Calculated properties

Task: estimate the HSE06 on r2SCAN geometries result for an O atom (bonded to 3 Ga; 2.83 Å from the defect) at an O vacancy holding one H (charge +1; as H on metal; the missing O was bonded to 2 Ga and 1 Zn; nearest metals Zn at 1.6 Å, Ga at 1.7 Å, Ga at 3.1 Å, Ga at 3.1 Å and Ga at 3.3 Å) in amorphous In-Ga-Zn oxide (In:Ga:Zn = 1:4:1) (remark: such values missed their lab check; a learned potential made the glass).
Answer: quadrupole coupling C_Q of ¹⁷O 6.74 MHz

Q: What does rev-vdW-DF2 give for Sc(cyclo[CCHCHCHCH])(Me-amd)Cp adsorbed on Sc/Si-terminated ScSi(010) (axes c < a < b) (Me-amd: N,N'-dimethylacetamidinate) (remark: an adsorbate's ring lies on the surface, and has nearly left its metal)?
A: The net Bader charge on the adsorbate is -1.32 e, the work function change on adsorption (one adsorbate per 1.6 nm²) is -0.05 eV and the highest harmonic wavenumber of the adsorbate is 3194 cm-1.

Task: estimate the GGA-PBEsol result for the band of the Al-N stretch of NH2 bonded to Al (mixed with the motion of the slab's own bonds; 5 modes per cell) at the reacting site before the step N-H* + N-Hf(NH2)3* → (N)2Hf(NH2)2* + NH3 (earlier: HfCl4 binds at N-H and loses Cl as HCl, then NH3 replaces the grafted group's Cl with NH2, releasing HCl (three times)) on (10-10) face of AlN whose topmost Al atoms each carry one NH2 and whose topmost N atoms each carry one H (0.9 nm² cell) (remark: not checked against measurements; another conformer than in r2SCAN+rVV10).
Answer: infrared intensity (per cell, field normal to the surface) 46 km/mol

Q: What does HSE give for nitrogen on the oxygen site neighboring titanium on the indium site in bixbyite indium(III) oxide in Ia-3 (charge +1, spin 1/2, on the In site with 6 O at a mean 2.19 Å, about C1 symmetry, nucleus: In with 5 O at 2.09 to 2.20 Å and 1 N at 2.50 Å, 2.5 Å from the atom with the most spin) (remark: this charge is never the stable one; the isotropic part lacks core polarization)?
A: The isotropic ¹¹⁵In hyperfine coupling a is -203 MHz and the axial ¹¹⁵In hyperfine coupling b (A∥ = a + 2b) is 10.9 MHz.

Q: What does one-shot HSE06 on r2SCAN+rVV10 orbitals and geometries give for a free-standing (110) film of 6 cation layers cut from rutile (P42/mnm) TiO2 (2×1 cell, bare, doped with 1 Ba for Ti and 1 O vacancy per 38 Å² cell, dopants in the second cation layer) (remark: not checked against measurements; one-shot gaps come out too wide in this compound; the k-mesh can miss a band edge)?
A: The electron affinity (face near the dopants) is 4.71 eV, the electron affinity (far face) is 4.41 eV and the computed band gap (counting any surface states) is 3.93 eV.

Task: estimate the r²SCAN result for an ordered alloy with Sn on 1 of 16 Mo sites in Mo in Im-3m (neutral Mo15Sn cell of symmetry Pm-3m, in tension along [100], other stresses relaxed).
Answer: distance between the Mo-Mo neighbours that the load stretches most (at 12.5% tensile strain) 3.721 Å, distance between the Mo-Mo neighbours that the load stretches most (at 15% tensile strain) 3.829 Å and distance between the Mo-Mo neighbours that the load stretches most (at 17.5% tensile strain) 3.929 Å

Q: What does rev-vdW-DF2//r2SCAN+rVV10 give for TaCl5 adsorbed on aminated monoclinic HfO2(001), with 3.8 bridging NH2 and 3.8 bridging OH per nm² (coverage 0.95 per nm², intact) (remark: not checked against measurements; partly dissociated, with a bond stretched by over 18%; the surface is metastable, as it has a lower form)?
A: The adsorption energy (negative if bound) is -1.52 eV.

Q: What does DD-RSH-CAM give for interstitial Au in HfZrO4 in Cmmm (remark: a lower state may be missing; spin-orbit coupling matters here, and is left out; the carriers may be the host's own; less sure for a partly filled d or f shell; a charge may not be stable; this method missed its lab check)?
A: The transition level above valence band (+4/+3) is 1.32 eV and the transition level below conduction band (+4/+3) is 5.20 eV.

Task: estimate the LDA result for an α-In2Se3-type monolayer of Ga2SSe2 (Se-Ga-S-Ga-Se from the bottom) (in a form with both metals fourfold, on the polar form's lattice) (remark: not checked against measurements).
Answer: energy relative to the polar form 88.32 meV per 5-atom cell

Task: estimate the r2SCAN+rVV10//rev-vdW-DF2 result for CH3OH(a) → CH2OH(a) + H(a) on Ru(10-15) precovered with 2.2 trimethylenemethane/nm² (1.35 nm² cell, tmm: trimethylenemethane) (remark: the same calculation in rev-vdW-DF2 missed its lab check on clean surfaces' barriers; the layer has a lower arrangement that the search missed; the barrier may be far too high, as the path may not begin at the reactant's lowest pose; counts from the reactant's rearranged layer; the top may be too high, as its layer is in a higher form than the reactant's; the search may have missed a lower arrangement of the layer; any barrier to entering the layer is left out).
Answer: energy of the transition state relative to the gas-phase reactant -0.28 eV

Q: What does RPBE give for Co occupying a Si site at the coincidence-site-lattice Σ5 (310)[001] symmetric tilt boundary in fluorite NiSi2 (one solute atom per 0.92 nm²) (remark: not checked against measurements; a lower, rearranged form isn't counted; the fracture surfaces are metastable; the cut leaves faces that lie above the crystal's plain ones)?
A: The Rice-Wang change in the work of separation per solute atom (negative if embrittling) (solute left where the cleavage finds it) is 0.73 eV.

Q: What does r2SCAN on HSE06 geometries give for C on B's site next to C on N's site in h-BN in P63/mmc (at the measured lattice, charge +1, spin 1/2, about C2v symmetry, nucleus: N with 1 C at 1.36 Å and 2 B at 1.48 to 1.51 Å, 2.41 Å from the atom with the most spin, mean of 2 alike)?
A: The quadrupole coupling eQVzz/h of ¹⁴N is 1.75 MHz and the net spin on the atom (in its Voronoi cell) is 0.069 electrons.

Q: What does RPBE//rev-vdW-DF2 give for the reaction 2 Ni(PF3)4(g) + 9/4 [AlH(CH3)2]2(g) → Ni2Al3(s) + 3/2 Al(CH3)3(g) + 8 PF3(g) + 9/2 CH4(g) (remark: this method missed its lab check, putting depositions too far uphill)?
A: The electronic reaction energy is -2.03 eV, the reaction free energy with each gas at 1 bar (200 °C) is -8.87 eV, the reaction free energy with each gas at 1 bar (300 °C) is -10.23 eV and the reaction free energy with each gas at 1 bar (400 °C) is -11.56 eV.

Task: estimate the PBEsol ΔSCF on r2SCAN+rVV10 geometries result for an N atom (in H3N2; bonded to H and N, and to In of the surface) of the adsorbed product of the step N2H4 → NHNH2* + H* (N2H4 dissociates at a bond to H) on InAs(110) (clean surface) (coverage 0.64 per nm²) (remark: its lab check passed, but had no case like this; the product may have lower forms).
Answer: core-level N 1s binding energy (from the vacuum level of the adsorbate-free surface, calibrated to one measured line) 402.62 eV

Task: estimate the optB86b-vdW on r2SCAN geometries result for In migration by the vacancy mechanism in NbN in P-6m2 (on N's site, paired with a vacancy of N) (remark: the same calculation in r2SCAN missed its lab check).
Answer: activation energy of diffusion at a fixed vacancy concentration 2.44 eV

Q: What does r²SCAN give for oxygen interstitial defect in amorphous In-Ga-Zn oxide of metal composition In:Ga:Zn = 2:1:2 (at a site where it rests at charge 0 as a peroxide ion, with O bonded to Ga at 1.97 Å, In at 2.24 Å, and O bonded to Zn at 1.98 Å, Zn at 2.00 Å, Zn at 2.43 Å) (remark: a learned potential made the glass; not checked against measurements, and a related check on crystals missed; the RPA puts such levels lower in energy; one site in one model; a lower form exists; includes a lasting rearrangement of the glass)?
A: The transition level below conduction band (0/-2) is 0.63 eV.

Q: What does r²SCAN give for migration of Ta atoms along the symmetric Σ7 [-111] tilt grain boundary on the (321) plane in fcc Rh (remark: this method missed its lab check)?
A: The energy of the substitutional Ta above the most stable state of Ta there is 0.00 eV and the energy of the pair of substitutional Ta and a vacancy on Rh sites above the most stable state of Ta there is 0.98 eV.

Q: What does HISS give for an O vacancy near the interface of SiO2 on the polar faces of GaN (1.1 Å into the amorphous SiO2 from interface 2, the N face, (000-1), of GaN against SiO2, total charge 0, reaction: Si-Si + a free H atom → Si• + H-Si, or a bridge of H) (remark: one path at one site in one model; not checked against measurements)?
A: The energy of the initial state relative to the neutral site alone and a free H atom is 0.00 eV, the energy of the transition state relative to the neutral site alone and a free H atom is 0.96 eV and the energy of the final state relative to the neutral site alone and a free H atom is -1.09 eV.

Task: estimate the rev-vdW-DF2 result for Mg in place of one Si atom 0.4 Å below the Si-terminated ZrSi2(021) surface (axes c < a < b) (remark: this method missed its lab check on pure metals).
Answer: substitution energy (Mg taken from solid Mg, Si returned to solid Si) 0.41 eV and segregation energy (from the like site 5.3 Å deep, negative if this site is favored) -0.81 eV

Q: What does r²SCAN give for interstitial Ru in amorphous Sc2O3 (charge 0, mean over cells) (remark: not checked against measurements; a learned potential made the glass)?
A: The barrier to migrate 10 Å from its lowest site is 2.30 eV.

Q: What does r²SCAN give for an O atom (bonded to 2 In and 1 Ga; to 2 In, 1 Ga and 1 Zn without the defect; 3.23 Å from the defect) at an O vacancy with one H 3.4 Å away (charge -1; as H on metal; the missing O was bonded to 2 In, 1 Ga and 1 Zn; the metals nearest to the vacant site are In at 1.5 Å, In at 1.8 Å, In at 2.6 Å, In at 2.8 Å and Ga at 3.4 Å) in amorphous In-Ga-Zn-O (In:Ga:Zn = 2:3:1) (remark: not checked against measurements; a learned potential made the glass; metals trap two of the electrons, and in HSE06 such forms are almost never as stable as charge +1; without the cell's charged background, about 0.2 eV higher per unit of positive charge; with the core hole its sign may differ)?
A: The initial-state O 1s binding-energy shift (relative to its element's mean in the defect-free film) is -0.09 eV and the initial-state O 1s binding-energy shift (relative to the same atom without the defect) is -0.10 eV.

Q: What does rev-vdW-DF2 give for the band of the rock of CH3 bonded to Hf (mixed with the motion of the slab's own bonds; 3 modes per cell) at the reacting site after the step O-H* + Hf(MeCp)2Me(OMe) → O-Hf(MeCp)Me(OMe)* + MeCpH on alpha-cristobalite SiO2 (101) surface carrying 4.9 × 10¹⁴ single silanols/cm² (1.6 nm² cell) (remark: such values missed their lab check in r2SCAN+rVV10; the product may have lower forms; less sure, as it couples to atoms that were held)?
A: The harmonic wavenumber (intensity-weighted mean) is 539 cm-1.

Task: estimate the r²SCAN result for carbon on the silicon site neighboring titanium on the silicon site in β-silicon nitride in P63/m (charge 0) (remark: such values missed their lab check).
Answer: initial-state N 1s binding-energy shift from the perfect crystal (one atom 0.8 Å from the defect's centre) 0.42 eV, initial-state N 1s binding-energy shift from the perfect crystal (one atom 2.2 Å from the defect's centre, the lower in value of 2 sorts there) -0.19 eV, initial-state N 1s binding-energy shift from the perfect crystal (mean over 2 atoms 2.2 Å from the defect's centre, the higher in value of 2 sorts there) 0.64 eV, initial-state Si 2p binding-energy shift from the perfect crystal (one atom 2.5 Å from the defect's centre) 0.20 eV, initial-state N 1s binding-energy shift from the perfect crystal (one atom 2.8 Å from the defect's centre) 0.59 eV and initial-state N 1s binding-energy shift from the perfect crystal (mean over 2 atoms 3.0 Å from the defect's centre) -0.40 eV

Q: What does r²SCAN give for an O atom (bonded to 1 In, 1 Ga and 1 Zn; 2.90 Å from the defect) at an O vacancy holding one H (charge +1; as H on metal; the missing O was bonded to 4 In; nearest metals In at 2.1 Å, In at 2.2 Å, In at 2.6 Å, In at 2.6 Å and In at 3.7 Å) in amorphous In-Ga-Zn-O (In:Ga:Zn = 3:1:1) (remark: such values missed their lab check; a learned potential made the glass)?
A: The quadrupole coupling C_Q of ¹⁷O is 4.51 MHz and the field-gradient asymmetry η is 0.79.